Computed values

clean monoclinic HfO2(-111) slab, surface Hf atom (bonded to 6 O, and to N of the adsorbate; 1.3 Å below the adsorbate-free surface's top heavy atom) beside reacted trisilylamine (split into SiH3 (on O) and H6NSi2 (on Hf)), θ = 0.76 nm⁻² by r2SCAN+rVV10 (remark: other products may be lower) => minimum Hf–O bond length 2.06 Å, longest Hf–O bond length 2.31 Å, Hf–N bond length to the adsorbate 2.16 Å